Calculated properties

SiGe3O8 in Immm was studied in DFT (PBEsol), where its largest O–ligand distance in the first coordination shell equals 1.923 Å. Si2N2O in Cmc21 (-1.5% biaxial strain in the (010) plane) was studied in DFT (PBEsol), where its largest O–ligand distance in the first coordination shell equals 1.627 Å and its ε_⊥ (normal to the (010) plane) equals 0.668 %. Within DFT (PBE), La2SO6 in C2/c (+1.6% biaxial strain in the (010) plane) is found to have a largest O–ligand distance in the first coordination shell of 2.453 Å and an ε_⊥ (normal to the (010) plane) of -1.545 %. SnGeSi2O8 in Cmm2 (-1% biaxial strain in the (001) plane) was studied in r2SCAN meta-GGA, where its largest O–ligand distance in the first coordination shell equals 2.207 Å and its ε_⊥ (normal to the (001) plane) equals 0.597 %. Pb2HfSnO6 in Pmm2, orthorhombic (biaxial ε_∥ = +3.6%, (001) plane) was studied in DFT (PBEsol), where its largest O–ligand distance in the first coordination shell equals 2.132 Å and its ε_⊥ (normal to the (001) plane) equals -2.182 %. ordered Mg0.75Zn0.25O in Pmm2, orthorhombic (biaxial ε_∥ = -1.5%, (010) plane) was studied in DFT (PBEsol), where its largest O–ligand distance in the first coordination shell equals 2.140 Å and its ε_⊥ (normal to the (010) plane) equals 1.158 %. LuAlHfO5 in Amm2 was studied in r2SCAN meta-GGA, where its largest O–ligand distance in the first coordination shell equals 2.322 Å. LaLuTa2O8 in C2 (-1.2% biaxial strain in the (100) plane) was studied in DFT (PBEsol), where its largest O–ligand distance in the first coordination shell equals 1.961 Å and its ε_⊥ (normal to the (100) plane) equals 0.961 %. ordered Mg0.5Cd0.5GaAlO4 in Imm2, orthorhombic (under uniaxial strain of +2% in the [100] direction) was studied in r2SCAN meta-GGA, where its largest O–ligand distance in the first coordination shell equals 2.102 Å and its average transverse strain equals -0.589 %. Within DFT (PBE), TiO2-II (biaxial ε_∥ = +1.5%, (010) plane) is found to have a largest O–ligand distance in the first coordination shell of 2.119 Å and an ε_⊥ (normal to the (010) plane) of -1.465 %. YNbO4 in P21, monoclinic (biaxial ε_∥ = -1%, (001) plane) was studied in r2SCAN meta-GGA, where its largest O–ligand distance in the first coordination shell equals 2.410 Å and its ε_⊥ (normal to the (001) plane) equals 0.817 %. Within r2SCAN meta-GGA, ordered W0.5Mo0.5O3 in Cmmm, orthorhombic (pressurized to 10 GPa) is found to have a largest O–ligand distance in the first coordination shell of 1.884 Å and a ΔV/V_0 of -4.914 %. Ca2RuO4 in Cmce (-1% biaxial strain in the (001) plane) was studied in r2SCAN meta-GGA, where its largest O–ligand distance in the first coordination shell equals 2.251 Å and its ε_⊥ (normal to the (001) plane) equals 1.200 %. ordered Hf0.5Ti0.5O2 in P21212, orthorhombic (biaxial ε_∥ = -1%, (001) plane) was studied in DFT (PBE), where its largest O–ligand distance in the first coordination shell equals 2.192 Å and its ε_⊥ (normal to the (001) plane) equals 1.044 %. Within DFT (PBEsol), TiMoN2O2 in C2/m, monoclinic (biaxial ε_∥ = +0.5%, (010) plane) is found to have a largest O–ligand distance in the first coordination shell of 1.933 Å and an ε_⊥ (normal to the (010) plane) of -0.319 %. IrWO5 in Amm2, orthorhombic (biaxial ε_∥ = +0.8%, (001) plane) was studied in r2SCAN meta-GGA, where its largest O–ligand distance in the first coordination shell equals 2.087 Å and its ε_⊥ (normal to the (001) plane) equals -0.308 %. Ca2TiSnO6 in Pmm2, orthorhombic was studied in DFT (PBEsol), where its largest O–ligand distance in the first coordination shell equals 2.118 Å. TiSe2O6 in P21/c, monoclinic (biaxial ε_∥ = +0.8%, (001) plane) was studied in DFT (PBEsol), where its largest O–ligand distance in the first coordination shell equals 1.923 Å. Within DFT (PBE), IrMoO4 in Cmmm, orthorhombic (pressurized to 10 GPa) (remark: not the ground state) is found to have a largest O–ligand distance in the first coordination shell of 2.009 Å and a ΔV/V_0 of -3.623 %. Within DFT (PBEsol), W2MoO9 in Cmmm, orthorhombic (biaxial ε_∥ = -1.5%, (100) plane) is found to have a largest O–ligand distance in the first coordination shell of 1.908 Å and an ε_⊥ (normal to the (100) plane) of 0.483 %. LiNbO3 in C2/m, monoclinic (biaxial ε_∥ = -0.75%, (010) plane) was studied in DFT (PBE), where its largest O–ligand distance in the first coordination shell equals 2.082 Å and its ε_⊥ (normal to the (010) plane) equals 0.282 %. HfO2 in Pca21, orthorhombic (biaxial ε_∥ = +1%, (001) plane) was studied in DFT (PBEsol), where its largest O–ligand distance in the first coordination shell equals 2.242 Å and its ε_⊥ (normal to the (001) plane) equals -0.628 %. Within DFT (PBEsol), TiRu3O8 in P2/m, monoclinic (biaxial ε_∥ = -3%, (001) plane) is found to have a largest O–ligand distance in the first coordination shell of 1.979 Å and an ε_⊥ (normal to the (001) plane) of 4.478 %. ordered Ga0.5Al1.5O3 in Cm, monoclinic (biaxial ε_∥ = -1.5%, (001) plane) was studied in DFT (PBEsol), where its largest O–ligand distance in the first coordination shell equals 2.039 Å and its ε_⊥ (normal to the (001) plane) equals 0.925 %. Within DFT (PBEsol), TaWO5 in Amm2, orthorhombic (biaxial ε_∥ = +1.5%, (100) plane) is found to have a largest O–ligand distance in the first coordination shell of 2.155 Å and an ε_⊥ (normal to the (100) plane) of -0.163 %. Within DFT (PBEsol), monoclinic AlNbO4 in C2/m (+1% uniaxial strain along [001]) is found to have a largest O–ligand distance in the first coordination shell of 2.189 Å and an average transverse strain of -0.289 %. LiCo2O4 in P2/m, monoclinic (under uniaxial strain of -0.75% in the [010] direction) was studied in DFT (PBE), where its largest O–ligand distance in the first coordination shell equals 2.132 Å and its average transverse strain equals 0.209 %. ordered LiTa0.5Nb0.5O3 in C2, monoclinic (under uniaxial strain of -0.5% in the [001] direction) was studied in DFT (PBEsol), where its largest O–ligand distance in the first coordination shell equals 2.079 Å and its average transverse strain equals -0.012 %. BPO4 in P1, triclinic (biaxial ε_∥ = -2%, (001) plane) was studied in DFT (PBEsol), where its largest O–ligand distance in the first coordination shell equals 1.651 Å and its ε_⊥ (normal to the (001) plane) equals 0.541 %. W3MoO12 in Pmm2 (+0.8% uniaxial strain along [010]) was studied in DFT (PBE), where its largest O–ligand distance in the first coordination shell equals 1.916 Å and its average transverse strain equals -0.313 %. Within DFT (PBEsol), Sr3LaTaAl3O12 in Amm2, orthorhombic (under uniaxial strain of +0.8% in the [100] direction) is found to have a largest O–ligand distance in the first coordination shell of 1.965 Å and an average transverse strain of -0.214 %. NbOTe in Pmn21, orthorhombic (pressurized to 20 GPa) was studied in DFT (PBEsol), where its largest O–ligand distance in the first coordination shell equals 2.006 Å and its ΔV/V_0 equals -12.02 %.